At the r²SCAN level, Zr2Cd (space group I4/mmm) shows a 450 nm reflectance of 59 %, a 550 nm reflectance of 54 %, a 633 nm reflectance of 57 % and a 650 nm reflectance of 58 %. At the r²SCAN level, Mg2TlIn (space group R-3m) shows a 450 nm reflectance of 82 %, a 550 nm reflectance of 67 %, a 633 nm reflectance of 70 % and a 650 nm reflectance of 73 %. At the r²SCAN level, MnRhCuGa (space group F-43m) shows a 450 nm reflectance of 51 %, a 550 nm reflectance of 51 %, a 633 nm reflectance of 49 % and a 650 nm reflectance of 50 %. According to r²SCAN, Y3ZnIn2 (space group P-3m1) has a 450 nm reflectance of 58 %, a 550 nm reflectance of 57 %, a 633 nm reflectance of 58 % and a 650 nm reflectance of 58 %. According to r²SCAN, Co3PdN (space group Pm-3m) has a 450 nm reflectance of 47 %, a 550 nm reflectance of 59 %, a 633 nm reflectance of 55 % and a 650 nm reflectance of 55 %. According to r²SCAN, Ti5Fe4Al (space group P4/mmm) has a 450 nm reflectance of 48 %, a 550 nm reflectance of 51 %, a 633 nm reflectance of 53 % and a 650 nm reflectance of 54 %. At the r²SCAN level, LaMgRh (space group Pnma) shows a 450 nm reflectance of 55 %, a 550 nm reflectance of 56 %, a 633 nm reflectance of 51 % and a 650 nm reflectance of 51 %. According to r²SCAN+rVV10, ScSe3 (space group Cmcm) has a 450 nm reflectance of 47 %, a 550 nm reflectance of 42 %, a 633 nm reflectance of 67 % and a 650 nm reflectance of 68 %. At the r²SCAN level, Sr3Ag9Ga2 (space group Immm) shows a 450 nm reflectance of 70 %, a 550 nm reflectance of 73 %, a 633 nm reflectance of 74 % and a 650 nm reflectance of 74 %. According to r²SCAN, TiMnP (space group P-62m) has a 450 nm reflectance of 50 %, a 550 nm reflectance of 53 %, a 633 nm reflectance of 55 % and a 650 nm reflectance of 56 %. At the r²SCAN level, Mg3Pt12Si (space group P4/mmm) shows a 450 nm reflectance of 63 %, a 550 nm reflectance of 64 %, a 633 nm reflectance of 62 % and a 650 nm reflectance of 61 %. According to r²SCAN, La2Ag3 (space group Fdd2) has a 450 nm reflectance of 55 %, a 550 nm reflectance of 61 %, a 633 nm reflectance of 66 % and a 650 nm reflectance of 67 %. According to r²SCAN, TiVPt2 (space group P4/mmm) has a 450 nm reflectance of 55 %, a 550 nm reflectance of 60 %, a 633 nm reflectance of 64 % and a 650 nm reflectance of 64 %. According to r²SCAN, Ca2AlGe (space group Amm2) has a 450 nm reflectance of 44 %, a 550 nm reflectance of 45 %, a 633 nm reflectance of 51 % and a 650 nm reflectance of 51 %. According to r²SCAN, Sc3GeSe2 (space group Immm) has a 450 nm reflectance of 38 %, a 550 nm reflectance of 38 %, a 633 nm reflectance of 38 % and a 650 nm reflectance of 38 %. At the r²SCAN level, Mn2GaC (space group R3m) shows a 450 nm reflectance of 47 %, a 550 nm reflectance of 54 %, a 633 nm reflectance of 55 % and a 650 nm reflectance of 55 %.